| Compound | Symmetry | Case | Method | Remark | Result |
|---|---|---|---|---|---|
| orthorhombic Nb$_4$B$_3$C$_2$ | Cmcm, orthorhombic | r2SCAN cell and atomic positions, with b > a > c | r2SCAN with spin–orbit coupling + Boltzmann transport with a constant mean free path | not checked against measurements | orbital MR (B ⊥ I, Bλ = 100 T nm, three-axis average) 3.9 %; orbital MR (B ⊥ I, Bλ = 1000 T nm, three-axis average) 86 %; longitudinal orbital magnetoresistance Δρ/ρ at Bℓ = 100 T nm, averaged over three axes 1.8 %; longitudinal orbital magnetoresistance Δρ/ρ at Bℓ = 1000 T nm, averaged over three axes 21 % |
| cubic RuAl | Pm$\bar{3}$m, cubic | $\mathrm{Ni_{Ru}}$ | PBEsol on r2SCAN geometries | not checked against measurements | defect formation energy of dissolved Ni, chemical potentials fixed by bulk Ni and bulk Ru -0.32 eV |
| adsorbate-free Si$_{0.75}$Ge$_{0.25}$(001)-(2×1) with its in-plane lattice constrained to that of Si (−1.0%) | - | reaction PH3(g) → PH2* + H* (dissociative adsorption) at the two atoms of one dimer (bare Ge and bare Ge), 2.36 nm² supercell | transition-state theory on rev-vdW-DF2//r2SCAN+rVV10 | r2SCAN+rVV10 missed its lab check on barriers; one random arrangement of the alloy; the adsorbed state is at another site | log10 of the rate constant in s⁻¹ from the adsorbed state at 400 °C 4.6; log10 of the rate constant in s⁻¹ from the adsorbed state at 600 °C 6.4; log10 of the rate constant in s⁻¹ from the adsorbed state at 800 °C 7.6; log10 of the rate constant in s⁻¹ from the adsorbed state at 1000 °C 8.3 |
| Si$_{44}$N$_{62}$H$_{26}$ model of a-SiN:H with 20% hydrogen content | - | one Ar atom, site of lowest insertion energy in one supercell, nearest atom of the unperturbed glass 2.19 Å from its center, tightest contact Ar–H 2.46 Å, thermal motion neglected | r2SCAN+rVV10 | the glass is a bond-switching model | maximum guest harmonic frequency in the frozen-host approximation 170 cm-1; 2nd highest harmonic vibrational wavenumber of the guest in the rigid glass 130 cm-1; 3rd highest guest harmonic frequency in the frozen-host approximation 70 cm-1 |
| cubic TiN | Fm$\bar{3}$m, cubic | type A step edge (close-packed, square-microfaceted) on the nitrogen-terminated (111) face, (112) vicinal, 6.9 Å terraces, step height 1 layer, no reconstruction, 2nd-lowest-energy edge termination (PBEsol, midpoint μ), min. CN = 3 at Ti, N deficit 1.3 atoms/period vs bulk + terraces | RPBE on rescaled PBEsol geometries | such dipoles came out smaller than the few measured ones | electric dipole moment of one repeat length of step (positive for work function change ΔΦ < 0) 1.809 D |
| InGaZnO$_4$ (amorphous) | - | O atom (bonded to 1 In, 1 Ga and 1 Zn; 1.76 Å from the defect) at interstitial H (charge +1; as a hydroxyl; nearest metals Zn at 2.3 Å, Ga at 2.5 Å, Zn at 2.6 Å, Ga at 2.7 Å and Zn at 3.4 Å) | HSE06 on r2SCAN geometries | such values missed their lab check; a learned potential made the glass | ¹⁷O NMR quadrupolar coupling parameter C_Q 4.24 MHz |
| Al atom adsorbed on the Co(0001) surface | - | - | r2SCAN+rVV10//rev-vdW-DF2 | the same calculation in rev-vdW-DF2 missed its lab check | formation energy relative to Al(s) 0.01 eV |
| amorphous In-Zn oxide (In:Zn = 1:2) | - | Zn atom (bonded to 4 O at 1.95 to 2.03 Å), defect-free, quenched sample 2 | r2SCAN | such values missed their lab check; a learned potential made the glass | ⁶⁷Zn C_Q 17.9 MHz; electric-field-gradient (EFG) asymmetry η 0.83 |
| Br⁻ + CoClBr⁺ ion-pair channel of gas-phase CoClBr$_2$ under electron impact | - | - | ωB97M-V//ωB97X-D3(BJ) | not checked against measurements | thermodynamic threshold energy at 0 K 8.38 eV |
| interstitial H in amorphous In-Zn oxide (In:Zn = 5:1) | - | 174-atom sample no. 2, Fermi level at the conduction band minimum, against ½H2 | HISS | a learned potential made the glass; the activation energy is too high, to judge by measurements | formation energy of the most stable site plus percolation barrier for migration, charge +1 -0.09 eV |
| layered hexagonal (held flat) AlN with Y on 16.7% of the cation sites | - | stress-free, one quasi-random Al40Y8N48 cell | r2SCAN+rVV10 | not checked against measurements | a-axis lattice parameter 3.398 angstrom; c-axis length 4.373 angstrom |
| gas-phase dissociative ionization e⁻ + Ni(MeCp)(allyl) → Ni(MeCp)⁺ + allyl + 2 e⁻ | - | - | r2SCAN-D4//ωB97X-D3(BJ) | not checked against measurements; the double hybrid and the other functionals disagree; a ground state's spin is unsure | thermodynamic threshold energy at 0 K 9.94 eV |
| amorphous 3:1:2 indium-gallium-zinc oxide | - | In atom (bonded to 6 O; 2.77 Å from the defect) at interstitial H (charge -1; as a hydroxyl; nearest metals In at 2.7 Å, In at 2.8 Å, In at 2.8 Å, Ga at 2.9 Å and Zn at 3.3 Å) | r2SCAN | such values missed their lab check, which had only other elements; a learned potential made the glass; it may ionize in a larger cell; metals trap two of the electrons, and in HSE06 such forms are almost never as stable as charge +1 | ¹¹⁵In C_Q 159 MHz; electric-field-gradient (EFG) asymmetry η 0.32 |
| α-Ga$_2$O$_3$ | R$\bar{3}$c, rhombohedral | $\mathrm{Cr_{Ga}}$ | r2SCAN with HSE06 band edges | this method missed its lab check on levels | zero-phonon line (ZPL) for electron capture at q = +1 2.73 eV; lattice relaxation energy for electron capture by the +1 charge state 0.95 eV; ⟨ħω⟩ (e⁻ capture, initial q = +1) 77 meV; lower bound on the HR factor for electron capture at charge +1 12.3; classical barrier for nonradiative electron capture in the +1 charge state 0.84 eV; luminescence band width at 300 K for capture of an electron by the defect with charge +1 0.67 eV |
| hydroxylated m-ZrO$_2$($\bar{1}$11) slab carrying 4.5 bridging OH per nm² | - | tricarbonyl(trimethylenemethane)ruthenium adsorbed on a full inhibitor layer of butanethiol (bound by BuSH + OH* → C4H9S* + H2O; 3.0 per nm²), less one molecule per cell,, supercell area 1.33 nm², p$_{gas}$ = 10 Pa | transition-state theory on r2SCAN+rVV10 | not checked against measurements; with estimated vibrations | base-10 logarithm of the equilibrium fractional coverage of the intact adsorbate at 250 °C, without reactions -5.0 |
| a Ge dangling bond (backed by two Si and one Ge) near the interface of SiO2 on relaxed Si0.5Ge0.5(001) | - | 0.5 Å into the Si0.5Ge0.5 from interface 2, total charge 0, reaction: Ge• + H2 → Ge-H + H | LC-ωPBE | one path at one site in one model; the released atom ends up bonded, not free; the same calculation in HSE06 missed its lab check | ΔE$_{IS}$ vs. DB⁰ + H$_2$(g) 0.02 eV; transition-state energy, E$_{TS}$, with the bare neutral dangling bond and H$_2$ in the gas phase as the energy zero 1.38 eV; total-energy change from separated reactants to separated products 1.21 eV |
| trimethylsilyl chloride adsorbed on the bare (111) surface of Cu$_2$O | - | non-dissociative adsorption, θ = 0.81 nm⁻² | RPBE-D3//r2SCAN+rVV10 | not checked against measurements; at best metastable, as a reacted form is lower in r2SCAN+rVV10 | E$_{ad}$ (negative values indicate attraction to the surface) -1.02 eV |
| clean (001) surface of monoclinic HfO$_2$ | - | ordered monolayer of the thiol C4H10S (R-SH → RS* + H*, R = butyl, H* on a surface anion) | r2SCAN+rVV10 on rev-vdW-DF2 geometries | this kind of calculation missed its lab check | molecular surface concentration (2.53 or 3.79, whichever has the lower energy per molecule) 2.53 molecules/nm² |
| reaction 2 Co(iPr-amd)2(g) + 9 Al(CH3)3(g) + 3/2 H2(g) → Co2Al9(s) + 10 CH3CHCH2(g) + 8 HCN(g) + 21 CH4(g) | - | iPr-amd: N,N'-diisopropylacetamidinate | ωB97M-V with measured sublimation enthalpies and rev-vdW-DF2's formation energy of the solid | this method missed its lab check | reaction enthalpy ΔH at T = 298 K 2.62 eV |
| gas-phase dissociative electron attachment e⁻ + Zn(NEt2) → Zn + NEt2⁻ | - | - | ωB97M-V//ωB97X-D3(BJ) | not checked against measurements | thermodynamic threshold energy at 0 K -0.27 eV |
| bilayer of α-In2Se3-type Ga2Se3 (fourfold side up) on α-In2Se3-type Ga2Se3 (fourfold side down) sliding from AbBcA BaCcB to AbBcA CbAaC stacking | - | stacking listed bottom to top, anions in uppercase | LDA | not checked against measurements | shear domain wall energy γ$_{DW}$ from the Frenkel-Kontorova model 0.744 eV/nm; energy per unit length of a tensile strain soliton (FK model) 1.353 eV/nm; domain wall (DW) width (tensile type, Frenkel-Kontorova estimate) 6.70 nm |
| clean GaN (11$\bar{2}$0) | - | reaction SiH4(g) → SiH3* + H* (dissociative adsorption; SiH3 goes to the N atom and H to the Ga atom) at two bonded surface atoms (bare Ga and bare N), 1.14 nm² supercell | ωB97M-V//r2SCAN+rVV10 | r2SCAN+rVV10 missed its lab check on barriers | activation energy from the adsorbed state 0.40 eV; apparent barrier referenced to separated reactants -0.16 eV; activation energy for the back reaction 1.80 eV; overall kinetic barrier (largest cumulative energy climb between any state and a later one) 0.40 eV |
| Bi-doped anatase TiO$_2$ with 2 Bi substituting for Ti and 1 oxygen vacancy per 16 formula units | - | minimum-energy configuration among those examined, no residual stress, sp. gr. P$\bar{1}$, anatase parent-cell axes (a ≤ b) | LDA | the same calculation in PBEsol on the r2SCAN+rVV10 structure missed its lab check; the anatase cell is partly reconstructed | optical dielectric constant along the a axis 6.41; high-frequency dielectric constant along b 6.72; optical-frequency dielectric constant for E ∥ c 6.13 |
| ThCr2Si2-type SrPd$_2$Sb$_2$ | - | r2SCAN-optimized geometry | r2SCAN | - | (ρ₀λ)_a, constant mean free path 18.4 ×10⁻¹⁶ Ω m²; (ρ₀λ)_c, constant mean free path 11.7 ×10⁻¹⁶ Ω m²; ρλ product (constant mean free path, from the direction-averaged conductivity) 15.5 ×10⁻¹⁶ Ω m² |